HfZr2Se2Te4 (Cm), sheet, 1 layer; HSE06+D3(BJ); electron affinity: 4.8 eV
VRhMn2Se8 (P-1); BEEF-vdW (remark: doubtful: it includes the strain energy of another functional's geometry); formation energy: -0.5 eV per atom
Ta5Ti3C8 (C222), W substituting for Ti (site 2 of 2), 1 in 6; r2SCAN; lattice constant a: 6.245 Å; lattice constant b: 8.833 Å; lattice constant c: 6.246 Å; mean distance from the doped site to its 6 nearest neighbours: 2.201 Å; change in volume per atom: 0.035 %
(10-10) Ti2Al surface (P-62m, no. 189), slab thickness = 4.3 Å; PBEsol; density of states within about 0.2 eV of the Fermi level: 1.012 states/eV per atom